DFT results

crystal; space group; case; method; surface energy γ [J/m²]
Cs2LiSb; Cmcm; (010) surface, 21.8 Å film; DFT-HSE06; 0.40